DFT results

Task: estimate the DFT-PBE result for ordered Al0.5Ga0.5N in P3m1, #156.
Answer: static dielectric constant 10

Q: What does PET-OMat-S (machine-learned potential) give for CuMgO2 in R-3m, #166?
A: The atomic volume is 10 Å^3/atom.

Task: estimate the PET-OMat-S (machine-learned potential) result for Ti6PtPd in P4/mmm.
Answer: elastic tensor component C44 21.03 GPa

Task: estimate the DFT-PBEsol result for ordered In0.5Ga0.5Sb in P3m1, #156 (-1% equibiaxial strain in (0001)).
Answer: atomic volume 31 Å^3/atom